First-principles data

formula & case & method & remark & result \\
\hline
a-InGaO (In:Ga = 2:1) & In atom (bonded to 6 O at 2.10 to 2.27 Å), sample 5, generated by quenching, no defect introduced & LAK on r²SCAN geometries & such values missed their lab check, which had only other elements; a learned potential made the glass & QCC C_Q for In-115 225 MHz \\
H interstitial in amorphous In-Sn-O (In:Sn = 9:1) & mean value over the sites & DD-PBE0 & a learned potential made the glass; not checked against measurements & lowest barrier for a single proton hop to another O in the +1 charge state 0.60 eV \\
gaseous Al(N(CH3)2)2(C2H5) & - & ωB97X-D3(BJ) & - & electric dipole magnitude 0.22 D \\
gaseous IrH3 & name: iridium trihydride & binary-encounter-Bethe (BEB) theory on G0W0 levels//ωB97X-D3(BJ) & not checked against measurements & total cross section for ionization by electron impact at 70 eV 9.21 Å²; total cross section for ionization by electron impact at 100 eV 8.78 Å²; total cross section for ionization by electron impact at 200 eV 6.87 Å²; total cross section for ionization by electron impact at 500 eV 4.01 Å²; total cross section for ionization by electron impact at 1000 eV 2.43 Å² \\